Calculated properties

compound; case; theory; remark; result
amorphous Al₂O₃ surface bearing 7.2 OH groups per nm²; "reaction [C2H3O2]* + Ru(tmm)(CO)3 → [C2H3O2]Ru(tmm)(CO)2* + CO (Ru(tmm)(CO)3 = tricarbonyl(trimethylenemethane)ruthenium) at a full inhibitor layer of acetic acid (bound by AcOH + OH* → C2H3O2* + H2O; 5.4 per nm²), 1.11 nm² supercell"; HSE06-D3(BJ)//r2SCAN+rVV10; "not checked against measurements; an unconfirmed saddle; one patch of a glass that a learned potential made; the reference layer relaxed to a lower form; the slab has a lower form"; "transition-state energy (relative to the separated reactants) 1.29 eV; activation barrier (from the adsorbed state) 1.80 eV"
gas-phase dissociation SiMe2(OSiH3)⁻ → SiMe2⁻ + SiH3O; -; ωB97M-V//ωB97X-D3(BJ); not checked against measurements; dissociation energy at 0 K 5.34 eV
the aqueous cleavage of the Ge-Ge bond of Ge(OH)3-GeH3 (a cluster model of germanium) by water; 3 further explicit waters, in pure water, associative path; LC-ωPBE-D3(BJ)/SMD//B3LYP-D4; "this method missed its lab check; in ωB97M-V/SMD it lies below a neighboring minimum, so is no barrier from that side"; Gibbs energy of the first transition state relative to the separated reactants (Ge-O forms and 2 H transfers, 25 °C) 82.9 kJ/mol
F on O's site in amorphous InGaZnO4 of low density (5.24 g/cm³); charge -1, as a fluoride ion, with two electrons trapped near it, with F bonded to Ga at 1.88 Å, In at 2.37 Å; r2SCAN; "a learned potential made the glass; in a larger cell the conduction band may take its electrons; the ion has left its site, so it's more like an interstitial near a neutral vacancy"; "highest harmonic wavenumber of the defect's atoms, with the host held 442 cm-1; Bader charge of that F -0.81 e"